DFT results

## rearranged amorphous Si$_{3}$N$_{4}$ with NH$_{2}$ and NH groups, recoil ejection of N from the surface, single recoil event of 11.79 eV, N knocked outward at 0° to the surface normal, starting 2.80 Å below the highest atom, 3 N-Si bonds to the substrate, 1.16 nm² supercell at 0 K
r²SCAN molecular dynamics results
remark: a learned potential made the glass
normal component of the N kinetic energy after 74.35 fs: 0.62 eV